With r²SCAN0, we obtain for L12 NbRh3 an E_form of -0.8 eV/atom.

When YAlO3 (Pnma) is measured, the bulk modulus is 192 GPa. With PET-OMAD, Reuss's bound at 300 K, on a structure that the potential relaxed and DFT didn't, we obtain for YAlO3 (yttrium orthoaluminate) (space group Pnma) a B0 of 190 GPa.

Calculations on CrC6O6 (hexacarbonylchromium) (space group Pnma) with r²SCAN yield an E_form of -0.8 eV/atom.

With r²SCAN, we obtain for AsSeI (space group P21/c) an a-axis length of 9.276 Å, a lattice constant b of 4.240 Å, a c-axis length of 13.483 Å and a beta of 132.20 °.

Calculations on Ti3AlC2 (space group P63/mmc) with LDA yield an elastic stiffness c33 of 321 GPa, an elastic stiffness c44 of 130 GPa and an elastic stiffness c66 of 152 GPa.

Calculations on AlO(OH) (space group Pmn21) with r²SCAN+D3 yield an elastic stiffness c33 of 377 GPa, an elastic stiffness c44 of 180 GPa and an elastic stiffness c66 of 136 GPa.

With SCAN, we obtain for tetragonal Br5CsPb2 (space group I4/mcm) an E_form of -1.3 eV/atom.

When CsCl (Pm-3m) is measured, the C44 is 8.04 GPa (CsCl type, single crystal, 298 K). With r²SCANh, we obtain for α-cesium chloride an elastic stiffness c33 of 37.4 GPa, an elastic stiffness c44 of 9.1 GPa and an elastic stiffness c66 of 9.1 GPa.